Computed values

As2B4PSb (space group R3m), (11-20) face, thickness t = 6.8 Å by r2SCAN+rVV10 -> surface energy 1.55 J/m2
GeNiZr half-Heusler, (110) face, thickness t = 6.2 Å by r2SCAN+rVV10 -> surface energy 2.50 J/m2
Y2Sb (space group P4/nmm), (100) surface, 6.6 Å film by PET-MAD-S 1.6 (machine-learned potential) -> surface energy 1.01 J/m2
FeIr2Pt (space group I-4m2), (100) surface, 3.8 Å film by HISS (remark: doubtful: it includes the strain energy of another functional's geometry) -> surface energy 2.42 J/m2
Be2Re (space group P6_3/mmc), (10-10) face, thickness t = 7.5 Å by r2SCAN -> surface energy 3.88 J/m2
MgCdTe2 (space group C2/m), (010) surface, 4.2 Å film by r2SCAN+D4+SOC (remark: doubtful: it includes the strain energy of another functional's geometry) -> surface energy 0.38 J/m2
MoRhZr6 (space group I4/mmm), (100) face, thickness t = 11.6 Å by r2SCAN+D3(BJ)-ATM -> surface energy 1.87 J/m2
Sc5SiTe4 (space group I4/m), (100) face, thickness t = 4.5 Å by PET-OMat-S (machine-learned potential) -> surface energy 0.70 J/m2
Ca3InN3 (space group P6_3/m), (0001) face, thickness t = 5.0 Å by LDA (remark: doubtful: it includes the strain energy of another functional's geometry) -> surface energy 0.76 J/m2
Ge2Pd3SiTi3 (space group P-62m), (10-10) face, thickness t = 22.6 Å by HSEsol (remark: doubtful: it includes the strain energy of another functional's geometry) -> surface energy 2.33 J/m2
AlGePSr2 (space group P2_1/m), (010) face, thickness t = 12.7 Å by r2SCAN+SOC (remark: doubtful: it includes the strain energy of another functional's geometry) -> surface energy 0.91 J/m2
Au3In8Pd2 (space group Cmmm), (010) face, thickness t = 13.0 Å by PBEsol -> surface energy 0.99 J/m2
Co3Mn4Ni (space group I4/mmm), (100) face, thickness t = 8.0 Å by MEAM (force field) -> surface energy 1.34 J/m2
GaInNa2Se4 (space group I-4), (100) face, thickness t = 6.7 Å by r2SCAN -> surface energy 0.46 J/m2
PdZn5 (space group Amm2), (010) face, thickness t = 8.4 Å by vdW-DF3-opt1 (remark: doubtful: it includes the strain energy of another functional's geometry) -> surface energy 1.13 J/m2
antifluorite Mg2Ge (space group Fm-3m), (110) surface, 9.0 Å film by PET-MAD-S 1.6+D3(BJ) (machine-learned potential) -> surface energy 1.07 J/m2
Nb2C (space group Pnma), (010) surface, 6.1 Å film by PBEsol -> surface energy 3.39 J/m2
CoW2 (space group I4/mcm), (101) face, thickness t = 9.2 Å by r2SCAN -> surface energy 3.61 J/m2
AuCa5Zn4 (space group P4/mmm), (110) face, thickness t = 5.1 Å by HSE06 (remark: doubtful: it includes the strain energy of another functional's geometry) -> surface energy 0.58 J/m2
CHf2Mg (space group R3m), (11-20) face, thickness t = 4.9 Å by r2SCAN -> surface energy 2.13 J/m2
AlFe3Y2 (space group P6_3/mmc), (10-10) face, thickness t = 13.4 Å by HSE06 (remark: doubtful: it includes the strain energy of another functional's geometry) -> surface energy 0.97 J/m2
Mn2Zn5 (space group C2/c), (100) face, thickness t = 11.7 Å by PBEsol (remark: not the ground state) -> surface energy 1.35 J/m2
Ag2Se3Sn (space group Cmc2_1), (010) face, thickness t = 11.0 Å by PET-OMat-S (machine-learned potential) -> surface energy 0.18 J/m2
TaCo4Al3 (space group I4/mmm), (100) surface, 10.2 Å film by PBEsol -> surface energy 2.26 J/m2
GeTe2 (space group I-42d), (110) face, thickness t = 12.3 Å by PBEsol -> surface energy 0.32 J/m2
AuClFrI2 (space group I4/mmm), (100) face, thickness t = 12.2 Å by r2SCAN -> surface energy 0.14 J/m2
LuO4V (space group P2/c), (001) face, thickness t = 5.1 Å by r2SCAN (remark: doubtful: it includes the strain energy of another functional's geometry) -> surface energy 0.57 J/m2
MgMnSi (space group P4/nmm), (100) face, thickness t = 9.5 Å by MACE-MPA-0 (machine-learned potential) -> surface energy 1.27 J/m2
BaSr4O5 (space group C2/m), (010) surface, 7.3 Å film by PBEsol -> surface energy 1.03 J/m2
Al2NiPd3Zr2 (space group P3m1), (11-20) face, thickness t = 8.4 Å by MACE-MPA-0 (machine-learned potential) -> surface energy 1.62 J/m2
CuOSeY (space group P4/nmm), (100) face, thickness t = 5.8 Å by WC (remark: doubtful: it includes the strain energy of another functional's geometry) -> surface energy 1.16 J/m2
AgCu9 (space group Pmmm), (110) face, thickness t = 4.2 Å by r2SCAN -> surface energy 1.43 J/m2